MgO4ScY in #39 | PBE | electron band mass: 1.13 m_0
InO4ScZn in #160, at 12 GPa | LDA | electron band mass: 0.28 m_0
Sc3GaO6 in R3, at 4 GPa | PBE | electron band mass: 1.89 m_0
CdI2, two-dimensional (2D) nanosheet | LDA | electron band mass: 0.42 m_0
Zn4Sn2SiGeO12 in R3, at 10 GPa | PBE | electron band mass: 0.23 m_0
AlGaIn2S6 in #187, at 1 GPa | revPBE+D3(BJ) | electron band mass: 0.11 m_0
corundum-type Lu2S3, +1% uniaxial strain along [11-20] | PBEsol (remark: doubtful) | electron band mass: 0.85 m_0
InHgAsS3 in Cc, +1.5% biaxial strain in the (001) plane | PBEsol (remark: doubtful) | electron band mass: 0.46 m_0